According to HSE06, Ga<sub>3</sub>LuSiGe<sub>3</sub>O<sub>14</sub> (C2/m, monoclinic) (remark: doubtful: it includes the strain energy of another functional's geometry) has an energy of mixing from Lu4SiGe3O14 and Ga4SiGe3O14 in the R-3m structure of -1.081 meV/atom.